Simulation summary

Within r2SCAN on r2SCAN+rVV10 geometries, a Ga atom (in a molecule with no bond to the surface; bonded to C) of intact adsorbed GaMe on α-cristobalite SiO2(101) with 4.9 single silanols per nm² (coverage 0.61 per nm²) (remark: at best metastable, as a reacted form is lower) is found to have a ground-state q<sub>Bader</sub>(Ga) of 0.59 e, a Q<sub>Bader</sub> of Ga (final state, incl. core-hole charge) of 1.15 e and a Bader electron gain ΔN of the adsorbate in response to core ionization (overestimates the transferred charge) of 0.23.
A pair made of Ga-site Zn and Li at an interstitial site in zinc-blende GaAs (space group F-43m, no. 216) (in the q = 0 charge state) was studied in DFT (r2SCAN), where its ⟨q<sub>Bader</sub>⟩ over 2 Ga atoms at 5.9 Å from the defect centre equals 0.68 e.
Ga interstitial in a-Ga<sub>2</sub>O<sub>3</sub> (q = +3, ensemble mean over amorphous models, lowest-energy site in each) was studied in DFT (r2SCAN) (remark: a learned potential made the glass), where its net Bader charge of Ga equals 1.96 e and its total magnetisation equals 0.0 μB.
A surface Ga atom (bonded to 2 As, and to O of the adsorbate; 1.1 Å below the adsorbate-free surface's top heavy atom) beside reacted O3 (split into O2 (on As and Ga) and O (on As and Ga)) on bare, unpassivated (110) In<sub>0.5</sub>Ga<sub>0.5</sub>As (adsorption density 0.69 nm⁻²) was studied in r2SCAN on r2SCAN+rVV10 geometries (remark: the alloy is an ordered stand-in; other products may be lower), where its ground-state q<sub>Bader</sub>(Ga) equals 0.88 e and its Q<sub>Bader</sub> of Ga (final state, incl. core-hole charge) equals 0.85 e.
Within r2SCAN on r2SCAN+rVV10 geometries, a surface Ga atom (bonded to 3 O, and to N of the adsorbate; 1.4 Å below the adsorbate-free surface's top heavy atom) beside the adsorbed product of the step O-H* + O-Hf(NEtMe)3* → (O)2Hf(NEtMe)2* + HNEtMe (earlier: Hf(NEtMe)4 binds at O-H and loses NEtMe as HNEtMe) on a-InGaZnO<sub>4</sub> with OH coverage of 6.9 nm⁻² (adsorption density 0.86 nm⁻²) (remark: one small patch, and a learned potential made the glass; the surface is metastable, as it has a lower form; the product may have lower forms) is found to have a ground-state q<sub>Bader</sub>(Ga) of 1.75 e and a Q<sub>Bader</sub> of Ga (final state, incl. core-hole charge) of 2.08 e.
Ga_Al at the (111) CTB in Al<sub>3</sub>Sc (space group Pm-3m, no. 221) (reflection twin) was studied in r2SCAN (VASP), where its gallium Bader net charge at the nearest site to the fault plane equals -1.2 e, its distance from Ga on the site closest to the fault plane to its nearest Al neighbor equals 2.720 Å, its off-site shift Δr(Ga) at the site closest to the fault equals 0.04 Å, its gallium Bader net charge away from the fault (bulk-like site) equals -1.0 e, its distance from Ga to its nearest Sc neighbor in the bulk-like region far from the fault equals 2.873 Å and its distance of the Ga atom from its ideal site in the bulk-like region far from the fault equals 0.00 Å.
A surface Ga atom (bonded to 5 O; 1.7 Å below the adsorbate-free surface's top heavy atom) beside intact adsorbed HfCl4 on β-Ga<sub>2</sub>O<sub>3</sub> (010) surface without adsorbates (adsorption density 0.73 nm⁻²) was studied in r2SCAN on r2SCAN+rVV10 geometries (remark: the surface is metastable, as it has a lower form; at best metastable, as a reacted form is lower; a bond of the surface opens), where its ground-state q<sub>Bader</sub>(Ga) equals 1.95 e and its Q<sub>Bader</sub> of Ga (final state, incl. core-hole charge) equals 2.33 e.
Within r2SCAN on r2SCAN+rVV10 geometries, a surface Ga atom (bonded to H and 3 N; 0.2 Å above the adsorbate-free surface's top heavy atom) beside reacted SiH4 (split into SiH3 (on N) and H (on Ga)) on bare GaN(10-10) (coverage 1.01 per nm²) (remark: other products may be lower) is found to have a ground-state q<sub>Bader</sub>(Ga) of 1.46 e and a Q<sub>Bader</sub> of Ga (final state, incl. core-hole charge) of 1.78 e.
Within r2SCAN on r2SCAN+rVV10 geometries, a Ga atom (bonded to 3 C, and to O of the surface) of intact adsorbed GaMe3 on F/a-HfO<sub>2</sub> at 6.7 F atoms nm⁻² (adsorption density 0.84 nm⁻²) (remark: one small patch, and a learned potential made the glass; the surface is metastable, as it has a lower form) is found to have a ground-state q<sub>Bader</sub>(Ga) of 1.29 e, a Q<sub>Bader</sub> of Ga (final state, incl. core-hole charge) of 1.57 e and a Bader electron gain ΔN of the adsorbate in response to core ionization (overestimates the transferred charge) of 0.18.
Ga interstitial migration in NbC (space group Fm-3m, no. 225) was studied in DFT (r2SCAN), where its net atomic charge of Ga from Bader analysis, lowest-energy state equals -0.41 e, its magnetic moment of Ga in the lowest-energy state equals 0 μB, its relaxation volume Ω<sub>rel</sub> of the lowest-energy state equals 19.5 Å^3, its minimum Ga-C distance in the ground state equals 1.94 Å and its minimum Ga-Nb distance in the ground state equals 2.44 Å.
A Ga atom (in CH3Ga; bonded to C, and to 3 Pd of the surface) of reacted GaMe3 (split into CH3Ga (on Pd) and 2 × CH3 (on Pd)) on bare Pd(111) (coverage 0.95 per nm²) was studied in r2SCAN on r2SCAN+rVV10 geometries (remark: other products may be lower), where its ground-state q<sub>Bader</sub>(Ga) equals 0.91 e, its Q<sub>Bader</sub> of Ga (final state, incl. core-hole charge) equals 0.90 e and its Bader electron gain ΔN of the adsorbate in response to core ionization (overestimates the transferred charge) equals 0.99.
A Ga atom (in CH4GaO; bonded to O and C, and to 2 O of the surface) of the adsorbed product of the step O-GaMe2* + H2O → O-GaMe(OH)* + CH4 (earlier: GaMe3 binds at O-H and loses Me as CH4) on hydroxylated rutile SnO<sub>2</sub>(110) (OH_t 4.7 nm⁻², OH_br 4.7 nm⁻²) (adsorption density 0.78 nm⁻²) was studied in r2SCAN on r2SCAN+rVV10 geometries (remark: the product may have lower forms), where its ground-state q<sub>Bader</sub>(Ga) equals 1.68 e, its Q<sub>Bader</sub> of Ga (final state, incl. core-hole charge) equals 2.04 e and its Bader electron gain ΔN of the adsorbate in response to core ionization (overestimates the transferred charge) equals 0.31.
A pair made of P-site Te and a P-site vacancy in zinc-blende GaP (space group F-43m, no. 216) (charge +2, atom: Ga with 2 P at 2.41 Å, 1 Ga at 2.80 Å and 1 Te at 2.82 Å, 1.8 Å from the defect) was studied in DFT (r2SCAN), where its Ga Bader charge q (ground state) equals 0.43 e and its change in Ga Bader charge relative to the perfect crystal equals -0.37 e.